Simulation summary

| Compound | Symmetry | System | Theory | Result |
|---|---|---|---|---|
| PbSb2Te | R3m | - | r2SCAN+rVV10 | density 7.30 g/cm³; energy above competing phases 76 meV/atom; cohesive energy 2.97 eV/atom |
| Pb3GeTe3S | R3m | temperature: 300 | derived from AMSET without the carriers' screening of phonons (r2SCAN's bands fitted to HSE06's, with spin-orbit coupling), and from the phonons' Boltzmann equation (r2SCAN+rVV10) | peak figure of merit with holes at 300 K for the calculated lattice 0.19 |